Computed values

Co4NbV3 [I4/mmm] was studied in PBEsol, where its density of states N(E) averaged over approximately E_F ± 0.2 eV equals 1.118 states/eV per atom. AtO2Ta [Cmcm] was studied in r²SCAN+D3(BJ) (remark: without LO-TO splitting), where its top zone-centre optical mode equals 771 cm⁻¹. Within MACE-MPA-0 (machine-learned potential), InOY2Zr [P4/mmm] is found to have a formation energy of -1.36 eV atom⁻¹. AuInI4 [I-4] was studied in PBEsol, where its average electron effective mass equals 0.29 m_0.